Compound, Space group, Case, Theory, Density of states within about 0.2 eV of the Fermi level [states/eV per atom]
NiB4, R-3m, -, HSE06, 0.113
Ca₂NiCuSn₄, Amm2, "(010)-oriented surface, d_slab = 6.5 Å", r²SCAN+rVV10, 0.543